First-principles data

crystal & symmetry & theory & mixing energy relative to TiIrCo$_4$ and AlIrCo$_4$ in the F$\bar{4}$3m structure [meV atom⁻¹] \\
\hline
TiAlIr$_2$Co$_8$ & No. 115 & SevenNet-0 (machine-learned potential) & -1.885 \\